cubic GaP [#216], perfect screw dislocation, b = 1/2⟨110⟩, line direction ⟨110⟩, lowest-energy core found, periodic dislocation dipole, core separation 19 Å by r2SCAN meta-GGA (remark: the same calculation in HSE06 missed its lab check) → highest filled level above the bulk valence band (with a bulk gap of 1.85 eV) 0.13 eV